DFT results

At the Boltzmann equation in r2SCAN+U level, orthorhombic BiMnSnO₅ in Pbam, no. 55 (temperature: 300) shows a mean width of the phonons, as a share of their frequency, at 300 K by the Boltzmann equation in r2SCAN+U of 2.53 % and a share of the lattice thermal conductivity that is tunnelling between modes at 300 K by the Boltzmann equation in r2SCAN+U of 20.00 %.
According to Boltzmann equation in r2SCAN+U, rhombohedral CuCmO₂ in R-3m, no. 166 (temperature: 300, grain: 50) has a mean width of the phonons, as a share of their frequency, at 300 K by the Boltzmann equation in r2SCAN+U of 4.16 % and a share of the lattice thermal conductivity that is tunnelling between modes at 300 K by the Boltzmann equation in r2SCAN+U of 2.96 %.